First-principles data

Mn$_{2}$GeI$_{6}$ (space group P$\bar{3}$1m), isolated sheet, layer count 2 by HSE06 hybrid DFT (remark: not the ground state) => conduction band minimum below the vacuum level 2.85 eV
SiGe (space group Fmmm), (001) face, 14.6-Å-thick slab passivated with hydrogen by HSE06 hybrid DFT => conduction band minimum below the vacuum level 3.56 eV